| Compound | Symmetry | System | Theory | Remark | Smallest-magnitude principal value of the ⁹¹Zr hyperfine tensor [MHz] | ⁹¹Zr hyperfine interaction tensor eigenvalue of second-largest magnitude [MHz] | A(⁹¹Zr) principal value (largest in magnitude) [MHz] |
|---|---|---|---|---|---|---|---|
| monoclinic zirconium oxide | P2_1/c | complex formed by a H interstitial and a Cl-for-O substitution (H_i–Cl_O), charge -1, spin 1/2, on the O site with 3 Zr at a mean 2.09 Å, about C1 symmetry, nucleus: Zr with 6 O at 2.12 to 2.30 Å and 1 Cl at 2.47 Å, with the most spin | HSE06 | hardly checked against measurements for such a metal; much of the isotropic part may be the PAW potential's error; the isotropic part is numerically unsure by about 3 MHz; the orbital term is left out, and may be large; the isotropic part lacks core polarization | 56.2 | 71.7 | 99.0 |